Simulation summary

amorphous In-Zn-O with In:Zn = 1:5, O atom (bonded to 3 Zn; to 4 Zn without the defect; 3.88 Å from the defect) at an O vacancy (charge +2; the missing O was bonded to 4 Zn; nearest metals Zn at 1.7 Å, Zn at 2.4 Å, Zn at 2.7 Å, Zn at 2.9 Å and In at 3.1 Å) | r2SCAN (remark: not checked against measurements; a learned potential made the glass; includes a lasting rearrangement of the glass; without the cell's charged background, about 0.2 eV higher per unit of positive charge; with the core hole its sign may differ) | O 1s binding energy shift without final-state effects, relative to the O average in the defect-free film: -0.33 eV | defect-induced initial-state shift in the O 1s binding energy of the same atom: 0.08 eV
Re (space group P6_3/mmc, No. 194), vacancy-trapped nitrogen, N adjacent to 5 Re | r2SCAN (remark: rough, from a coarse k-mesh) | defect relaxation volume: 0.7 Å^3
C (space group Fd-3m, No. 227), carbon vacancy at the 30° Shockley partial dislocation core, Burgers vector 1/6⟨112⟩, line along ⟨110⟩, glide plane (111), core structure: glide set, with its core atoms paired along the line, one defect per 10.1 Å of line | r2SCAN | distance r from the core center, most stable site, charge state -1: 0.9 Å | percentage excess in Voronoi volume, in the pristine core, at its preferred site in charge state -1: 5.1 %
AlCl2I* → AlClI* + Cl* step on the (101) face of Al/Cu-terminated θ-CuAl2 | RPBE//rev-vdW-DF2 (remark: this method puts whole depositions too far uphill) | ΔE of reaction with adsorbates at infinite separation: -0.02 eV
unsupported 6-cation-layer ZrO2 (001) slab cleaved from the monoclinic P21/c phase, 2×1 cell, bare, doped with 2 N for O and 1 O vacancy per 54 Å² cell, dopants in the middle layers | r2SCAN on r2SCAN+rVV10 geometries (remark: not checked against measurements; the doped film is only metastable) | dopant solution energy referenced to NH3 (taken up) and H2O (released): 3.185 eV per N | magnitude of the doping-induced change in the vacuum-level step: 0.15 eV
wurtzite Al0.67Sc0.33N(0001) film sandwiched between Ti-terminated TiN(111) electrodes under short-circuit conditions, 8 cation planes thick, ordered alloy with zigzag chains of the rarer cation, rock-salt TiN strained to fit the film, abrupt single-domain model, polarized from bottom to top, with one N vacancy in the outermost layer at the top interface, one per 55 Å², neutral cell, planes counted from the interface that the polarization points away from | r2SCAN+rVV10 (remark: not checked against measurements; the electrode is strained by up to 5.6%) | local cation–anion polar displacement normal to the interface at cation plane 7: 0.51 Å | local cation–anion polar displacement normal to the interface at cation plane 8: 0.63 Å
transition state for S diffusion into Si-terminated CoSi2(111), S coverage 2.0 atoms/nm², between the most stable surface site and the most stable subsurface site up to 2.58 Å deep | rev-vdW-DF2 (remark: the saddle leads to a state with a displaced host atom) | lower frequency of the two S modes orthogonal to the reaction coordinate in a rigid host: 342 cm⁻¹ | S local vibrational mode (LVM) frequency, higher of two normal to the migration path, host frozen: 358 cm⁻¹
post-reactive complex for W(CH3)6 + AlCl3 → W(CH3)5Cl + Al(CH3)Cl2 (ligand exchange, gas phase), S = 0 | ωB97X-D3(BJ) | relative entropy at 298 K and 1 bar (vs. separated reactants): -186.3 J/(mol K) | length of the extra tungsten-chlorine bond connecting the two reaction partners: 2.68 Å | Mayer bond order for the additional inter-reactant W-Cl bond: 0.47 | sum of Hirshfeld charges on the atoms of the first reactant: 0.04 e
wurtzite AlN (space group P63mc), Sc on Al's site next to a vacancy of Al, charge 0, spin 3/2, about Cs symmetry, nucleus: Al with 4 N at 1.88 to 1.89 Å, 1.89 Å from the atom with the most spin, mean of 2 alike | DD-PBE0 on HSE06 geometries (remark: the isotropic part lacks core polarization) | isotropic component of the aluminum-27 hyperfine interaction: -7.54 MHz | ²⁷Al anisotropic hyperfine constant b (A∥ = a + 2b): 0.49 MHz
non-crystalline In–Ga–Zn oxide with [In]:[Ga]:[Zn] = 10:1:1, In atom (bonded to 5 O; 3.59 Å from the defect) at an O vacancy (charge +2; the missing O was bonded to 4 In; nearest metals In at 2.1 Å, In at 2.4 Å, In at 2.4 Å, In at 2.7 Å and In at 3.6 Å) | HSE06 on r2SCAN geometries (remark: such values missed their lab check, which had only other elements; a learned potential made the glass; the sign means little, as η is near 1) | ¹¹⁵In quadrupolar coupling constant C_Q: -128 MHz
clean (111) surface of Cu2O following HCl adsorption to a coverage of 9.7 molecules/nm², removal of one surface atom as CuCl(g), 1.24 nm² surface cell | rev-vdW-DF2//r2SCAN+rVV10 (remark: not checked against measurements; a rebuilt layer, which a real surface needn't reach; an upper bound) | E_rem, lowest value among the sites found, any ligands sourced from the surface: 2.31 eV
amorphous In-Ga oxide (In:Ga = 1:1), O atom (of those within 4 Å) whose 1s level changes most at interstitial H (charge -1) | HSE06 ΔSCF on r2SCAN geometries (remark: not checked against measurements; a learned potential made the glass; some sites include a lasting rearrangement of the glass; most sites probably have a lower form) | O 1s ΔBE spread (1σ over 32 sites): 0.39 eV
amorphous InGaZnO4 with a surface OH density of 6.9 nm⁻², Si atom (in Cl2HOSi; bonded to O and 2 Cl, and to O of the surface) of the adsorbed product of the step O-SiCl3* + H2O → O-SiCl2(OH)* + HCl (earlier: SiCl4 binds at O-H and loses Cl as HCl), 0.86 nm⁻² coverage | r2SCAN ΔSCF on r2SCAN+rVV10 geometries (remark: not checked against measurements; one small patch, and a learned potential made the glass; the surface is metastable, as it has a lower form; the product may have lower forms) | silicon 2p3/2 core-electron binding energy shift (ΔCEBE) from Si bonded to 4 Cl in gaseous SiCl4: -2.62 eV | initial-state contribution to the Si 2p3/2 core-level shift relative to Si bonded to 4 Cl in gas-phase SiCl4: -1.93 eV | screening contribution to the Si 2p3/2 binding energy shift with respect to Si bound to 4 Cl atoms in gaseous SiCl4: -0.69 eV
a 3-atom Mg cluster on bare wurtzite ZnO(10-10), lowest form found, unreacted with the surface | PBEsol (remark: the same calculation in r2SCAN+rVV10 missed its lab check; a larger cell may hold a lower, longer shape; rests on an intact structure that is metastable against reacting with the surface) | cluster binding energy per atom vs. separated adatoms on the surface (positive = bound): -0.10 eV | energy to remove one atom from the cluster as an isolated adatom: -0.57 eV | ΔE per atom relative to bulk metal: -0.15 eV | average energy per atom needed to remove all atoms of the cluster from the surface to vacuum as free atoms: 1.87 eV
clean Si0.5Ge0.5(001)-(2×1) strained to Si (−2.0%), reaction AsH3(g) → AsH2* + H* (dissociative adsorption; AsH2 goes to the Si atom and H to the Ge atom) at the two atoms of one dimer (bare Si and bare Ge), 2.36 nm² surface cell | transition-state theory on RPBE//r2SCAN+rVV10 (remark: r2SCAN+rVV10 missed its lab check on barriers; one random arrangement of the alloy) | log10 of the reaction rate per free site in s⁻¹ from the gas at 1 Torr and 400 °C: -0.6 | log10 of the reaction rate per free site in s⁻¹ from the gas at 1 Torr and 600 °C: 0.1 | log10 of the reaction rate per free site in s⁻¹ from the gas at 1 Torr and 800 °C: 0.6 | log10 of the reaction rate per free site in s⁻¹ from the gas at 1 Torr and 1000 °C: 1.0 | lg(k/s⁻¹), adsorbed state → TS, at 400 °C: 7.8 | lg(k/s⁻¹), adsorbed state → TS, at 600 °C: 8.8
AlI2–F bond-breaking step AlFI2* → AlI2* + F* on Al-terminated D023-ZrAl3(110) | RPBE//rev-vdW-DF2 | activation energy from the adsorbed reactant: 0.39 eV | energy of the activated complex relative to the reactant in the gas phase: -1.34 eV